Calculated properties

1. [Sb(C6H4O2)(OH)2]⁻ in aqueous solution, seesaw, singlet, ligand bound by 2 phenolic O; ligand, in any protonation state: catecholate: B3LYP-D4/C-PCM with no outer waters highest ν_harm 3768 cm^-1
2. RuBr2(CO)2 → RuBr2(CO) + CO (gas phase): PBE0-D3(BJ)//ωB97X-D3(BJ) (remark: not checked against measurements) bond dissociation energy (BDE) at 0 K 1.77 eV